Computed values

We ran r2SCAN+rVV10 on a Ti atom (in C12H33N4Ti; bonded to 4 N, and to O of the surface) of reacted Ti(NEtMe)4 (turned into C12H33N4Ti (with H from the slab, on O)) on (101) surface of α-cristobalite SiO2 with a single-silanol density of 4.9 nm⁻² (coverage 0.61 × 10¹⁴ cm⁻²) (remark: other products may be lower) and found that its shortest bond length Ti-N is 1.90 Å, its longest bond length Ti-N is 2.28 Å, its bond length Ti-O (to the surface) is 1.99 Å and its height above the adsorbate-free surface's top heavy atom is 1.9 Å.
When the band of the symmetric C-H stretch of CH3 bonded to Si (3 modes per cell) at the reacting site after the step Si-H* + SiMe3Cl → Si-SiMe3* + HCl on H-terminated Si(100)-(2×1) (one H per dimer atom) (lateral cell size 1.2 nm²) is calculated with rev-vdW-DF2 (remark: the product may have lower forms), the mean length of the stretching bonds is 1.103 Å.
We ran r2SCAN+rVV10//rev-vdW-DF2 on the splitting of an adsorbed N2 molecule into 2 N adatoms on N-precovered Rh(111), initial N coverage 6.0 nm⁻² (simulation cell of 1.01 nm² in the surface plane) (remark: the same calculation in rev-vdW-DF2 missed its lab check on clean surfaces' barriers; the layer has a lower arrangement that the search missed; the slab's lower magnetic state isn't used) and found that its activation barrier from the adsorbed reactant is 3.15 eV, its energy of the transition state relative to the gas-phase reactant is 2.43 eV and its energy of the transition state less that on the clean surface, both relative to the gas is 0.98 eV.
We ran DFT (r2SCAN) on an O atom (bonded to 2 In and 1 Ga; 3.72 Å from the defect) at an O vacancy (charge +2; the missing O was bonded to 1 In, 1 Ga and 2 Zn; nearest metals Zn at 2.1 Å, In at 2.2 Å, Zn at 2.3 Å, Ga at 2.6 Å and Ga at 3.6 Å) in InGaZnO4 quenched into the amorphous state at 3 K ps⁻¹ (remark: not checked against measurements; a learned potential made the glass; includes a lasting rearrangement of the glass; without the cell's charged background, about 0.2 eV higher per unit of positive charge; with the core hole its sign may differ) and found that its initial-state O 1s binding-energy shift (relative to its element's mean in the defect-free film) is -0.34 eV and its initial-state O 1s binding-energy shift (relative to the same atom without the defect) is -0.25 eV.
We ran transition-state theory on rev-vdW-DF2//r2SCAN+rVV10 on the reaction MoCl5 → MoCl4* + Cl* at a full inhibitor layer of methanethiol (bound by MeSH → CH3S* + ½ H2; 6.2 per nm²) on bare TiN(100) slab (surface cell area 1.78 nm², p = 10 Pa) (remark: not checked against measurements; from a constrained structure, not a true saddle; its electronic state is in doubt; the adsorbed precursor is ionized, so this holds only at about one per cell; the rate leaves out the wait in a deeper state, so may be far too fast; the top may be a constrained point on the way into the layer; with estimated vibrations) and found that its Arrhenius activation energy of the reaction from the adsorbed state (400 °C) is 0.41 eV, its log10 of the rate constant of the reaction from the adsorbed state in s⁻¹ (400 °C) is 9.1 and its log10 of the forward rate per site in s⁻¹, ignoring the reverse reaction (400 °C) is 3.6.
We ran rev-vdW-DF2 on conversion of the ring species cyclo[C(CH2CH3)CH2CH2CH2CH2CH]* to cyclo[C(CH2CH3)CH2CH2CH2CHCH]* with release of H* onto Ru(10-15) (remark: this method missed its lab check) and found that its activation barrier from the adsorbed reactant is 0.06 eV and its energy of the transition state relative to the gas-phase reactant is -2.08 eV.
When a surface Hf atom (bonded to 6 O, and to Cl of the adsorbate; 1.6 Å below the adsorbate-free surface's top heavy atom; one of 2 alike) beside the adsorbed product of the step O-H* + SiCl4 → O-SiCl3* + HCl on OH-terminated m-HfO2(-111) (terminal OH: 2.3 nm⁻², bridging OH: 2.3 nm⁻²) (coverage 0.76 × 10¹⁴ cm⁻²) is calculated with HSE06 ΔSCF on r2SCAN+rVV10 geometries (remark: its lab check passed, but had no case like this; the product may have lower forms; less sure for a transition metal in a compound), the core-level Hf 4f7/2 binding-energy shift (relative to the substrate's own line) is 0.27 eV.
When the gas-phase reaction Ru(cyclo[CHCHCHCHN])(EtCp) + C6H5OH → Ru(OC6H5)(EtCp) + cyclo[CHCHCHCHNH] (second reactant: a molecular model of a phenolic hydroxyl; surface modeled: an oxidised carbon mask, or a resist) is calculated with transition-state theory with Eckart tunneling on ωB97M-V//ωB97X-D3(BJ) (remark: not checked against measurements), the log10 of the rate constant in cm³ molecule⁻¹ s⁻¹ (100 °C, high-pressure limit) is -28.7, the log10 of the rate constant in cm³ molecule⁻¹ s⁻¹ (200 °C, high-pressure limit) is -26.0, the log10 of the rate constant in cm³ molecule⁻¹ s⁻¹ (300 °C, high-pressure limit) is -24.2 and the log10 of the rate constant in cm³ molecule⁻¹ s⁻¹ (400 °C, high-pressure limit) is -22.9.
When gas-phase InH3(C2H4) fragmentation yielding InH3 and C2H4 is calculated with ωB97M-V//ωB97X-D3(BJ) (remark: not checked against measurements), the bond dissociation energy at 0 K is 0.33 eV.
We ran optB88-vdW//r2SCAN+rVV10 on MoO2Cl2 adsorbed on a full inhibitor layer of bis(dimethylamino)dimethylsilane (bound by SiMe2(NMe2)2 + H* → SiC4H12N* + C2H7N; 1.8 per nm²), less one molecule per cell, on amorphous Al2O3 with 7.2 OH per nm² (1.11 nm² cell) (remark: not checked against measurements; includes a rearrangement of the surface; one patch of a glass that a learned potential made; the slab has a lower form) and found that its molecular adsorption energy (negative if bound) is -1.39 eV.
We ran r2SCAN+rVV10 on a single Sb adatom on the Cu(100) surface (remark: not checked against measurements) and found that its adsorption energy from the free atom (negative if bound) is -3.824 eV.
We ran harmonic transition-state theory on optB88-vdW//rev-vdW-DF2 on the surface reaction TiCpCl3(ads) + Al(CH3)2(ads) → TiCpCl2(ads) + Al(CH3)2Cl(ads) on Al-terminated Al3Ti(110) (remark: the same calculation in rev-vdW-DF2 missed its lab check on barriers; a lower minimum lies just before the saddle; further bonds break past the saddle) and found that its log10 of the forward rate constant in s⁻¹ (200 °C, per site at unit coverages) is 11.3, its log10 of the forward rate constant in s⁻¹ (300 °C, per site at unit coverages) is 11.3 and its log10 of the forward rate constant in s⁻¹ (400 °C, per site at unit coverages) is 11.2.
When a C atom (in C3H12HfN3; bonded to 3 H and N) of the adsorbed product of the step N-Hf(NH2)(NEtMe)2* + NH3 → N-Hf(NH2)2(NEtMe)* + HNEtMe (earlier: Hf(NEtMe)4 binds at N-H and loses NEtMe as HNEtMe, then NH3 replaces the grafted group's NEtMe with NH2, releasing HNEtMe) on β-Si3N4(0001) (6.0 NH2/nm², 6.0 NH/nm²) (coverage 0.67 × 10¹⁴ cm⁻²) is calculated with HSE06 ΔSCF on r2SCAN+rVV10 geometries (remark: its lab check passed, but had no case like this; the product may have lower forms), the core-level C 1s binding energy (from the vacuum level of the adsorbate-free surface, calibrated to one measured line) is 289.47 eV.
We ran DD-RSH-CAM on interstitial N in HfZrO4 (P-1) (an ordered alloy) (remark: a lower state may be missing; the guest may have taken a host atom's site; this method missed its lab check) and found that its transition level above valence band (-1/-3) is 4.40 eV and its transition level below conduction band (-1/-3) is 2.12 eV.
We ran HSE06-D3(BJ) on r2SCAN+rVV10 geometries on a rhombohedrally stacked H-MoTe2 bilayer (AbA/BcB from bottom to top) (P⊥ = 2 GPa, sites bottom → top, anions uppercase) (remark: not checked against measurements) and found that its electrostatic potential step (vacuum above minus below) is -82.1 mV.
We ran rev-vdW-DF2 on SnCl4 adsorbed on bare Ir(111) (coverage 0.98 per nm², intact) (remark: the same calculation in r2SCAN+rVV10 missed its lab check; partly dissociated, with a bond stretched by over 18%; at best metastable, as a reacted form is lower in r2SCAN+rVV10) and found that its adsorption energy (negative if bound) is -3.08 eV.